Calculated properties

## tetragonal Y3PdAg2(1 1 0) surface (P4/mmm, No. 123), 5.0 Å film
DFT-PBEsol results
surface energy: 1.1 J/m2

## orthorhombic GaAlBAs3(1 0 0) surface (Imm2, No. 44), 11.3 Å film
DFT (LDA) results
calculated band gap: 0.0 eV

## tetragonal Tl2HgGeTe4(1 0 0) surface (I-42m, No. 121), 8.3 Å film
DFT-HSE06 results
calculated band gap: 1.6 eV

## rhombohedral Ca2Mg4Zn(0001) surface (R-3m, No. 166), 7.4 Å film
DFT-PBEsol results
surface energy: 0.7 J/m2

## tetragonal Cs2GeCl5I (I4mm, No. 107)
mBEEF results
formation energy: -1.5 eV atom⁻¹

## tetragonal ordered Al0.5In0.5N (P4/mmm, No. 123)
DFT-PBEsol results
V/N: 11 Å3/atom

## monoclinic Sn2PtS6 (C2/m, No. 12), isolated sheet, 1 layer
rev-vdW-DF2 results
cleavage energy Ecl: 0.4 J/m2

## NaInSeTe (Cc), neutral Te vacancy, 32-atom cell, from the pure elements
DFT (LDA) results
remark: doubtful: it includes the strain energy of another functional's geometry
energy of formation: 1.7 eV

## tetragonal K2NaNbO4(1 0 0) surface (I-4, No. 82), 14.3 Å film
vdW-DF2 results
conduction band minimum below the vacuum level: 2.5 eV

## rocksaline MgMoN2, Ga_Mo defect, 5.56% Ga
DFT-HSE06 results
calculated largest Eg near the Fermi energy: 0.877 eV
calculated gap between the highest occupied and lowest unoccupied levels: 0.000 eV

## monoclinic CdSnSiO5 (C2/c, No. 15), neutral V_Cd defect, 48-atom cell, from the pure elements
rev-vdW-DF2 results
remark: doubtful: it includes the strain energy of another functional's geometry
energy of formation: 5.9 eV

## monoclinic YSc4AlN6 (Cm, No. 8), neutral V_Sc defect (site 4 of 4), 24-atom cell, from the pure elements
SCAN results
remark: doubtful: it includes the strain energy of another functional's geometry
energy of formation: 10.3 eV

## monoclinic Sc2HfNiCu2Al3 (Cm, No. 8)
DFT-r2SCAN results
unit-cell parameter a: 6.890 angstrom
unit-cell edge length b: 11.98 angstrom
c lattice constant: 3.505 angstrom

## monoclinic YSc2GaN4 (Pm, No. 6), neutral Y_Ga defect, 32-atom cell, from the pure elements
rev-vdW-DF2 results
remark: doubtful: it includes the strain energy of another functional's geometry
energy of formation: -2.7 eV

## tetragonal Cd2HgTe3 (P-4m2, No. 115), neutral Te_Hg defect, 24-atom cell, from the pure elements
r2SCAN+rVV10 results
remark: doubtful: it includes the strain energy of another functional's geometry
energy of formation: 1.5 eV

## MgTi2Pt2 (P4/mbm)
DFT-HSE06 results
electronic DOS in a window of about ±0.4 eV centered on the Fermi energy: 0.428 states/eV per atom

## rhombohedral ordered Sc0.625Al0.375N (R-3m, No. 166)
MACE-MPA-0 (machine-learned potential) results
formation energy: -1.6 eV atom⁻¹

## rhombohedral Zr2TaSe6 (R-3, No. 148), isolated sheet, 1 layer
r2SCAN+D3(BJ) results
cleavage energy Ecl: 0.4 J/m2

## tetragonal Pd3NiSe4 (P42/m, No. 84)
DFT-r2SCAN results
remark: doubtful: the average over energy may be far from the value at the Fermi level itself, and can even change the other way
electronic DOS in a window of about ±0.4 eV centered on the Fermi energy: 0.544 states/eV per atom

## delafossite silver aluminum oxide (R-3m, No. 166), W_Al defect, 1 in 7
DFT-r2SCAN results
unit-cell parameter a: 2.882 angstrom
c lattice constant: 19.59 angstrom
average distance from the impurity site to the 6 nearest atoms: 1.954 angstrom
atomic volume change ΔΩ/Ω0: 6.799 %

## CaFe2SiP (I4mm), neutral Si-on-Fe antisite, 25-atom cell
PBEsol+DMFT results
maximum dynamically screened moment of a d shell in the paramagnetic state: 0.362 μ_B
largest instantaneous d-shell magnetic moment: 1.702 μ_B

## wolframite-type gallium tantalate, Na_Ta defect, 1 in 8
r2SCAN+rVV10 results
substitutional energy: 13.5 eV

## rhombohedral CaInB2O6 (R-3, No. 148), Zn_In defect, 1 in 4
DFT-r2SCAN results
substitutional energy: 2.9 eV

## trigonal Mg2Ga2S2Se3 (P-3m1, No. 164), isolated sheet, 2 layers
r2SCAN+rVV10 results
average electron effective mass: 0.14 m_0

## triclinic BiO2 (bismuth tetroxide) (P-1, No. 2), Re_Bi defect (6-fold site), 1 in 12
DFT-PBEsol results
substitutional energy: -3.8 eV

## tetragonal Zr4TaC4 (I4/m, No. 87)
SevenNet-0 (machine-learned potential) results
Hill shear modulus: 90.36 GPa
VRH-averaged elastic modulus E: 235.9 GPa
second-order elastic constant C11: 358.9 GPa
second-order elastic constant C12: 133.4 GPa
second-order elastic constant C13: 96.37 GPa
second-order elastic constant C33: 449.7 GPa

## hexagonal Hf6PtAl2 (P-62m, No. 189), Cd_Al defect, 1 in 6
r2SCAN-L results
remark: doubtful: it includes the strain energy of another functional's geometry
substitutional energy: 1.4 eV

## monoclinic MnFe2Co3Ni6 (P2/m, No. 10)
DFT-PBEsol results
electronic DOS in a window of about ±0.4 eV centered on the Fermi energy: 1.042 states/eV per atom
DOS spin polarization near EF: -11.39 %
largest single-site spin moment (m_max): 2.748 μ_B

## rhombohedral K3LaBr6(11-20) surface (R-3, No. 148), 4.1 Å film
DFT-HSE06 results
valence band maximum below the vacuum level: 6.7 eV

## monoclinic BaCu4P2(1 1 0) surface (C2/m, No. 12), 11.4 Å film
r2SCAN+SOC results
electronic DOS in a window of about ±0.2 eV centered on the Fermi energy: 0.317 states/eV per atom

## orthorhombic Mg3V2O8 (magnesium orthovanadate) (Cmce, No. 64), Ta_V defect, 1 in 4
DFT-HSE06 results
calculated largest Eg near the Fermi energy: 5.170 eV
calculated gap between the highest occupied and lowest unoccupied levels: 5.170 eV
lab value: undoped Mg3V2O8 (Cmce): optical gap 3.85 eV (fundamental absorption boundary, optical absorption)

## fluorite-type PtSn2 (Fm-3m), Lu substituting for Pt, 1 in 8
DFT-r2SCAN results
unit-cell parameter a: 6.559 angstrom
average distance from the impurity site to the 8 nearest atoms: 2.962 angstrom
atomic volume change ΔΩ/Ω0: 3.654 %